When Mn₆TeO₁₂ in #148 is calculated with r2SCAN, the enthalpy of formation is -1.84 eV atom⁻¹.
When K2CdSnTeSeS2 in Cm is calculated with r2SCANh, the enthalpy of formation is -0.96 eV atom⁻¹.
When In3SeS3 in R-3m is calculated with r2SCAN+rVV10, the enthalpy of formation is -0.69 eV atom⁻¹.
We ran r2SCAN+rVV10 on AgMg2InTe4 in I-42m and found that its enthalpy of formation is -0.67 eV atom⁻¹.